compound & space group & functional & theoretical VBM–CBM gap [eV] \\
\hline
Sc$_{2}$Sn$_{2}$O$_{5}$ & No. 13 & r²SCAN+rVV10 & 2.90 \\